Computed values

Compound  Space group  System  Method  Remark  Result
cubic double perovskite strontium aluminum tantalate  -  substitutional indium impurity at the strontium site, sublattice concentration 1/8  r2SCAN+D3(BJ)-ATM  -  substitution energy 6.19 eV
strontium metavanadate (SrV2O6)  C2/m, #12  (110) surface plane, 10.0 Å slab  PBEsol  doubtful: this method may have relaxed the cell to another structure than the given one  ionization potential 6.53 eV
V2Mo2S4Te3Se  Pm  -  rev-vdW-DF2  -  energy of formation -0.68 eV per atom
WMoSTe3  P2_1/m, #11  atomically thin sheet, 1-layer-thick film  LDA  doubtful  electron affinity 4.34 eV
NiC2N2S2  C2/m, #12  neutral interstitial carbon, 42-atom simulation cell  TASK  -  net spin moment of the cell 9.998 μB; largest spin moment on one atom 1.488 μB
Ti13Co2  P-1, #2  neutral antisite titanium on the cobalt sublattice, Ti-rich environment, 30 atoms per supercell  r2SCAN+rVV10  -  defect formation energy 1.23 eV
RbPbTlBr6  P312  (11-20) surface, 3.8 Å film  r2SCAN  -  mean distance to the nearest neighbour 2.743 Å; distance between the film's outermost nuclei 3.468 Å; shortest distance between two atoms 2.587 Å
GeBi4Te7  P-3m1, #164  substitutional nickel impurity at the bismuth site (site 2 of 2), sublattice concentration 1/12  r2SCAN  doubtful: the moment doesn't fit the electron count, so bands are partly filled on this k-mesh  net spin moment of the cell 1.127 μB; largest spin moment on one atom 1.015 μB
In2GaTe2Se (100) surface  I4mm, #107  8.4 Å slab  LDA  -  density of states within about 0.2 eV of the Fermi level 0.381 states/eV per atom
Ca6Zn5Ga  Cmmm  (010) surface, 22.9 Å film  SG4  -  work function 3.00 eV
SrSc2In3  P4/mmm  -  PBEsol  without LO-TO splitting  top optical phonon 190 cm⁻¹
AuSn3Sb (001) surface  P2_1/c, #14  5.9 Å slab  r2SCAN  -  work function 4.22 eV
CsCl-type IrAl  -  substitutional scandium impurity at the iridium site, sublattice concentration 1/16  LDA  -  density of states within about 0.4 eV of the Fermi level 0.428 states/eV per atom
Ca3GaO  Pm-3m, #221  -  r2SCAN+SOC  -  density of states within about 0.4 eV of the Fermi level 0.516 states/eV per atom
CaLa4N4 (001) surface  I4/m, #87  5.3 Å slab  PBEsol  -  work function 2.34 eV
LaSn2Sb  P4/mmm, #123  -  r2SCAN+D3(BJ)  -  density of states within about 0.4 eV of the Fermi level 0.561 states/eV per atom
W6Si3CN2  P2, #3  -  PBEsol  -  energy of formation -0.07 eV per atom
LaPd4Ge2  P42/mnm  (001) surface, 9.8 Å film  r2SCAN  -  density of states within about 0.2 eV of the Fermi level 0.685 states/eV per atom
Pd4Ag (010) surface  Immm, #71  7.8 Å slab  N12  -  work function 4.70 eV
TaW3  Immm  (010) surface, 9.0 Å film  PBEsol  -  density of states within about 0.2 eV of the Fermi level 0.667 states/eV per atom
Magnéli phase Ti5O9  -  -  vdW-DF2  -  density of states within about 0.4 eV of the Fermi level 0.576 states/eV per atom; spin polarisation near the Fermi level 22.14 %; largest spin moment on one atom 0.472 μB
CaLaAgSe3  Cmcm, #63  neutral lanthanum-site vacancy, pure-element reservoirs, 36-atom supercell  PBEsol  doubtful: the cell's symmetry or starting geometry may have kept it from a lower structure  defect formation energy 7.43 eV
MoNiAl10  R-3  Mn substituting for Ni, 1 in 4  PBEsol+DMFT  -  largest lasting moment of a d shell in the paramagnet 0.472 μB; largest instantaneous moment of a d shell 2.071 μB
Ti4Mo4C3N5  P3m1, #156  -  rVV10  -  density of states within about 0.4 eV of the Fermi level 0.519 states/eV per atom
La3Ag3Ga6AlIn2  F222, #22  -  r2SCAN  -  energy of formation -0.57 eV per atom
Sc2CuGa2 (100) surface  P4/mbm, #127  6.4 Å slab  PBEsol  -  surface energy 1.65 J/m²
Ru2CoAl3 (11-20) surface  P-3m1, #164  10.4 Å slab  PBEsol  -  surface energy 2.53 J/m²
Mg3ZnO4  C2/m, #12  neutral magnesium-site vacancy (site 3 of 3), 32-atom simulation cell  HISS  -  theoretical widest gap near the Fermi level 3.553 eV; theoretical gap between filled and empty levels 0.874 eV; net spin moment of the cell 2 μB; largest spin moment on one atom 0.647 μB
In3Ga3STe5  -  neutral Ga vacancy (next to 1 In and 3 Te) in a sheet, 60-atom cell, from the pure elements  LDA  doubtful: it includes the strain energy of another functional's geometry  defect formation energy 2.53 eV
YGaSc4Al4N10  C2, #5  -  PBE0  doubtful: it includes the strain energy of another functional's geometry  energy of mixing from YSc2Al2N5 and GaSc2Al2N5 in the C2/m structure -0.632 meV/atom
CrCoPt2  P4/mmm, #123  substitutional copper impurity at the cobalt site, sublattice concentration 1/8  PBEsol  doubtful  substitution energy -0.10 eV
Ti2NiAs  P2_1/m, #11  -  r2SCAN  -  density of states within about 0.2 eV of the Fermi level 0.727 states/eV per atom